Formula, Space group, Case, Functional, Remark, γ_surf [J/m²]
CsInBiH (11-20), P3m1, 9.5 Å film, DFT-r2SCAN, -, 0.33
Sc2SeS (11-20), R3m, 10.9 Å film, r2SCAN+rVV10, -, 1.38
Ca3Ga4Al2 (010), C2/m, 6.6 Å film, DFT-PBEsol, -, 1.06
Hf2AlN MAX phase, P63/mmc, "(11-20) surface, 7.9 Å film", optB86b-vdW, doubtful: it includes the strain energy of another functional's geometry, 2.37